Computed values

[r2SCAN] orthorhombic SrHgTl2 (Cmcm, orthorhombic): E_f = -0.37 eV atom⁻¹
[r2SCAN] orthorhombic BaZnSbP (Imm2, orthorhombic): E_f = -0.82 eV atom⁻¹
[HSE06] SrZnO2 (Pnma): E_f = -2.15 eV atom⁻¹
[r²SCAN+rVV10] orthorhombic Nb2Cd (Fmmm, orthorhombic): E_f = 0.05 eV atom⁻¹